Compound	Space group	Case	Theory	Result
VW₂O₆	No. 136	-	r²SCAN	largest atomic moment 1.51 μB; magnetisation 0.00 T; size of the spin polarisation at Fermi level 0.00 %; lead of parallel spins over the best other order -32 meV per magnetic atom
Rb₆Sn₂O₃Br₄	No. 164	Se atom occupying a Br lattice site (Se_Br)	the study of a defect (r2SCAN+rVV10, against HSE06's band edges, with one trapped carrier's self-interaction removed)	defect's formation energy in mid-gap, under the growth that favours it 0.06 eV
MoAlSi(001) slab	No. 5	-	r²SCAN	surface energy 2.15 J/m²
SnGe₄	No. 88	-	r²SCAN	formation energy 0.02 eV per atom
Mg₃W₂N₆	No. 12	-	HSE	computed band gap 1.98 eV
LaBi₆SbS₁₂	No. 11	-	optB88-vdW	density 6.20 g/cm³; energy above competing phases 13 meV/atom
Ti₁₁OsO₂₄	No. 21	-	r2SCAN+U	largest atomic moment 0.99 μB; magnetisation 0.00 T; lead of parallel spins over the best other order -1 meV per magnetic atom
Ti3Os5Ge2	P4/mbm	-	r²SCAN	formation energy -0.16 eV per atom
CaGaAlTe₄	No. 82	-	r2SCAN+rVV10	bulk modulus 23 GPa
ZnGaPS	No. 31	Cu atom occupying a Zn lattice site (Cu_Zn)	r2SCAN, against HSE06's band edges	defect's deepest level, from the nearer band edge 0.62 eV; height of Cu's acceptor level above the valence-band top 0.62 eV
CdBe₄Te₅	No. 31	-	r2SCAN+rVV10	bulk modulus 56 GPa
KSc₂Sb₂	No. 139	-	r2SCAN+rVV10	computed band gap 0.00 eV